First-principles data

Calculations on CsLiHgSe2 (I-4m2) with DFT (PBEsol) (remark: doubtful) yield a direction-averaged optical dielectric constant of 6.728 and a directionally averaged long-wavelength refractive index of 2.594. Calculations on Al3InP3Sb (Pmm2) with DFT (PBEsol) (remark: doubtful) yield a direction-averaged optical dielectric constant of 10.01 and a directionally averaged long-wavelength refractive index of 3.163. Calculations on In2S2Se (Imm2) with HLE16 (remark: doubtful) yield a direction-averaged optical dielectric constant of 4.902 and a directionally averaged long-wavelength refractive index of 2.214. With DFT (PBEsol), we obtain for Cd4SnSiO8 (I-4) (on the lattice of Zn4SnSiO8) (remark: doubtful) a direction-averaged optical dielectric constant of 4.591 and a directionally averaged long-wavelength refractive index of 2.143. With DFT (PBEsol), we obtain for Mg2SnO4 (magnesium orthostannate) (Pbam) a direction-averaged optical dielectric constant of 3.652 and a directionally averaged long-wavelength refractive index of 1.911. With r2SCAN meta-GGA, we obtain for In2AlGaP3As (Cm) (+1% biaxial strain in the (010) plane, other dimensions held) (remark: doubtful) a direction-averaged optical dielectric constant of 9.547 and a directionally averaged long-wavelength refractive index of 3.090. Calculations on K2H2I3Br (P3m1) with DFT (PBEsol) yield a direction-averaged optical dielectric constant of 2.717, a directionally averaged long-wavelength refractive index of 1.648 and a birefringence (ne − no) of 0.356. Calculations on Ca4Si2Se7S (Pm) (-0.8% biaxial strain in the (100) plane) with r²SCAN+D4 yield a direction-averaged optical dielectric constant of 5.407 and a directionally averaged long-wavelength refractive index of 2.325. Calculations on ZnAlAsSe (R3m) with DFT (PBEsol) yield a direction-averaged optical dielectric constant of 8.456 and a directionally averaged long-wavelength refractive index of 2.908. Calculations on Ba4SbICl4 (Cm) with r2SCAN meta-GGA (remark: doubtful: differences from other cells or methods may come from unequal k-meshes, smearings or other settings) yield a direction-averaged optical dielectric constant of 3.865. Calculations on NaPt2Se3 (R-3m) with DFT (PBEsol) (remark: doubtful) yield a direction-averaged optical dielectric constant of 12.44, a phonon thermal conductivity perpendicular to the c-axis at 300 K of 3.831 W m-1 K-1, a c-axis phonon thermal conductivity κph at T = 300 K of 0.602 W m-1 K-1 and a directionally averaged long-wavelength refractive index of 3.527. Calculations on CdSc2Se4 (P-42m) (on the lattice of CdGa2Se4) with AM05 yield a direction-averaged optical dielectric constant of 7.127, a directionally averaged long-wavelength refractive index of 2.670 and a birefringence (ne − no) of 0.001. Calculations on ZnGa2S2Te2 (P1) with DFT (PBEsol) yield a direction-averaged optical dielectric constant of 8.725 and a directionally averaged long-wavelength refractive index of 2.954. With DFT (PBEsol), we obtain for Na2YBiTe3Se (Pm) a direction-averaged optical dielectric constant of 9.561 and a directionally averaged long-wavelength refractive index of 3.092. With DFT (PBEsol), we obtain for CaSnPb3S5 (Imm2) (remark: doubtful) a direction-averaged optical dielectric constant of 15.21 and a directionally averaged long-wavelength refractive index of 3.900. With r²SCAN+D4, we obtain for CaMg3As2N6 (P1) a direction-averaged optical dielectric constant of 4.513 and a directionally averaged long-wavelength refractive index of 2.124.